Simulation summary

r2SCAN gives PON (Cc) a volume per atom of 11.3 Å³ per atom.